Computed values

Compound & System & Functional & Density of states within about 0.2 eV of the Fermi level [states/eV per atom] \\
\hline
LaPtAuAl$_2$ & (100)-cut slab, roughly 9 angstroms thick, using the ordered phase's crystallographic axes, outermost aluminum atoms replaced by gallium & HSE06 hybrid DFT & 0.484 \\